[DFT-HSE06] AlCu2PtSc4(11-20) slab (space group R-3m, No. 166), 11.5 Å thick film: calculated bandgap energy = 0.00 eV
[HSEsol+SOC] LuCu2Si2 (space group I4/mmm), (100) surface, 5.8 Å film: calculated bandgap energy = 0.00 eV [measured: bulk LuCu2Si2 (I4/mmm): band gap 0 eV (a metal, no gap)]
[HSEsol] potassium uranate (space group I4/mmm, No. 139): calculated bandgap energy = 3.97 eV
[r²SCAN+D3(BJ)] C2InSiZr4 (space group P-6m2, No. 187): calculated bandgap energy = 0.00 eV
[DFT-HSE06] C5Ti6, thin film exposing the (110) face, thickness: approx. 9 Å: calculated bandgap energy = 0.00 eV
[DFT-HSE06] AgAu3 (space group Cmmm, No. 65): calculated bandgap energy = 0.00 eV
[HSEsol] Nb8Ni (space group I4/mmm, No. 139): calculated bandgap energy = 0.00 eV
[PBEsol+SOC] Ni8Pt(100) slab (space group I4/mmm, No. 139), 3.7 Å thick film: calculated bandgap energy = 0.00 eV